Calculated properties

amorphous InGaZnO<sub>4</sub> (a-InGaZnO<sub>4</sub>), O atom (bonded to 2 In, 1 Ga and 1 Zn; 2.53 Å from the defect) at an O vacancy (charge 0; the missing O was bonded to 3 In and 1 Zn; nearest metals Zn at 1.6 Å, In at 1.6 Å, In at 2.3 Å, In at 2.5 Å and Ga at 3.6 Å) / r²SCAN (remark: such values missed their lab check; a learned potential made the glass) / C_Q(¹⁷O) 2.81 MHz / quadrupole asymmetry parameter η 0.41